{"formula": "ReMn6Ir6", "sg": "I4/mmm", "xc": "r2SCAN meta-GGA", "net spin moment [μ_B/atom]": 0.00}
{"formula": "cubic LaNiO3", "xc": "r2SCAN meta-GGA", "mass density [g/cm³]": 7.33, "formation energy with respect to competing phases [meV/atom]": 22, "E_coh [eV atom⁻¹]": 5.89, "Fermi-level density of states [per eV per atom]": 0.10, "measured": "LaNiO3 (rhombohedral, R-3c): density = 7.219 g/cm³"}